Formula & System & Functional & Remark & Result \\
\hline
interstitial H in amorphous InGaZnO4 & 168-atom sample no. 1 & HSE06 + transition-state theory with r²SCAN prefactors & a learned potential made the glass; the activation energy is too high, to judge by measurements; the highest saddle's energy is only estimated & effective activation energy of defect diffusion, charge state +1, 100 to 400 °C 1.35 eV; log₁₀(D₀ / cm² s⁻¹) for charge state +1, 100–400 °C -0.1 \\
interstitial hydrogen in amorphous gallium zinc oxide (Ga:Zn = 1:1) & average of all samples & DD-PBE0 + transition-state theory with r²SCAN prefactors & a learned potential made the glass; the activation energy is too high, to judge by measurements & effective activation energy of defect diffusion, charge state +1, 100 to 400 °C 1.24 eV \\
interstitial hydrogen in amorphous indium gallium zinc oxide (In:Ga:Zn = 1:4:1) & 174-atom supercell, sample 3 & DD-PBE0 + transition-state theory with r²SCAN prefactors & a learned potential made the glass; the activation energy is too high, to judge by measurements & effective activation energy of defect diffusion, charge state +1, 100 to 400 °C 1.30 eV; log₁₀(D₀ / cm² s⁻¹) for charge state +1, 100–400 °C -1.8 \\
interstitial hydrogen in amorphous indium gallium zinc oxide (In:Ga:Zn = 2:1:1) & 171-atom supercell, sample 8 & DD-PBE0 + transition-state theory with r²SCAN prefactors & a learned potential made the glass; the activation energy is too high, to judge by measurements & effective activation energy of defect diffusion, charge state +1, 100 to 400 °C 1.60 eV; log₁₀(D₀ / cm² s⁻¹) for charge state +1, 100–400 °C -1.6 \\
V_O in a-In-Zn-O (In:Zn = 1:2) & average of all samples & HISS + transition-state theory with r²SCAN prefactors & a learned potential made the glass; not checked against measurements & effective activation energy of defect diffusion, charge state +2, 100 to 400 °C 1.32 eV \\
interstitial hydrogen in amorphous indium zinc oxide (In:Zn = 1:1) & 162-atom supercell, sample 5 & HSE06 (relaxed in HSE06) + transition-state theory with r²SCAN prefactors & a learned potential made the glass; the activation energy is too high, to judge by measurements & effective activation energy of defect diffusion, charge state +1, 100 to 400 °C 1.34 eV; log₁₀(D₀ / cm² s⁻¹) for charge state +1, 100–400 °C -0.7 \\
interstitial hydrogen in amorphous indium gallium zinc oxide (In:Ga:Zn = 1:3:6) & 154-atom supercell, sample 3 & HSE06 + transition-state theory with r²SCAN prefactors & a learned potential made the glass; the activation energy is too high, to judge by measurements & effective activation energy of defect diffusion, charge state +1, 100 to 400 °C 1.12 eV; log₁₀(D₀ / cm² s⁻¹) for charge state +1, 100–400 °C -2.1 \\
interstitial hydrogen in amorphous indium gallium oxide (In:Ga = 1:5) & 180-atom supercell, sample 3 & HSE06 (relaxed in HSE06) + transition-state theory with r²SCAN prefactors & a learned potential made the glass; the activation energy is too high, to judge by measurements & effective activation energy of defect diffusion, charge state +1, 100 to 400 °C 1.64 eV; log₁₀(D₀ / cm² s⁻¹) for charge state +1, 100–400 °C -0.5 \\
interstitial hydrogen in amorphous indium gallium oxide (In:Ga = 2:1) & 180-atom supercell, sample 4 & r²SCAN + transition-state theory & a learned potential made the glass; the activation energy is too high, to judge by measurements & effective activation energy of defect diffusion, charge state +1, 100 to 400 °C 1.28 eV; log₁₀(D₀ / cm² s⁻¹) for charge state +1, 100–400 °C -1.8 \\
V_O in a-In-Ga-Zn-O (In:Ga:Zn = 5:1:6) & 162-atom supercell, sample 2 & HSE06 (relaxed in HSE06) + transition-state theory with r²SCAN prefactors & a learned potential made the glass; not checked against measurements; corrected for the glass's own relaxation & effective activation energy of defect diffusion, charge state +2, 100 to 400 °C 1.53 eV; log₁₀(D₀ / cm² s⁻¹) for charge state +2, 100–400 °C 0.0 \\
interstitial hydrogen in amorphous indium gallium zinc oxide (In:Ga:Zn = 3:1:2) & average of all samples & HSE06 (relaxed in HSE06) + transition-state theory with r²SCAN prefactors & a learned potential made the glass; the activation energy is too high, to judge by measurements & effective activation energy of defect diffusion, charge state +1, 100 to 400 °C 1.22 eV \\
V_O in a-In-Ga-Zn-O (In:Ga:Zn = 1:1:2) & 162-atom supercell, sample 4 & HSE06 + transition-state theory with r²SCAN prefactors & a learned potential made the glass; not checked against measurements; corrected for the glass's own relaxation & effective activation energy of defect diffusion, charge state +2, 100 to 400 °C 0.95 eV; log₁₀(D₀ / cm² s⁻¹) for charge state +2, 100–400 °C -2.6 \\